{"compound": "Mn4CuAl5", "space_group": "P4/mmm", "method": "PET-OMat-S (machine-learned potential)", "compression modulus [GPa]": 137}
{"compound": "LaSiBi2", "space_group": "P4/mmm", "method": "DFT-PBEsol", "compression modulus [GPa]": 64}
{"compound": "FeMn2Si2", "space_group": "Immm", "system": "on the lattice of FeTi2Si2", "method": "DFT-r2SCAN", "compression modulus [GPa]": 59}
{"compound": "Mg2GeTe4", "space_group": "I-42m", "method": "DFT-HSE06", "compression modulus [GPa]": 23}